Compound & Space group & System & Theory & Result \\
\hline
wurtzite GaN & P63mc & Cd on Ga's site next to Si on Ga's site, charge 0 & r2SCAN & Bader charge of Ga (mean over 4 atoms 4.2 Å from the defect's centre) 1.61 e; Bader charge of Ga (one atom 4.8 Å from the defect's centre) 1.61 e \\
gallium monoarsenide (GaAs) & - & complex formed by a Sn-on-Ga substitution and a Se-on-As substitution, defect charge of 0 & r2SCAN & Bader charge of Ga (mean over 3 atoms 2.8 Å from the defect's centre) 0.72 e; Bader charge of As (mean over 3 atoms 3.8 Å from the defect's centre) -0.70 e; Bader charge of As (mean over 2 atoms 4.0 Å from the defect's centre) -0.66 e; Bader charge of As (mean over 3 atoms 4.4 Å from the defect's centre) -0.63 e; Bader charge of Ga (mean over 3 atoms 5.0 Å from the defect's centre) 0.67 e; Bader charge of Ga (mean over 2 atoms 5.9 Å from the defect's centre) 0.67 e \\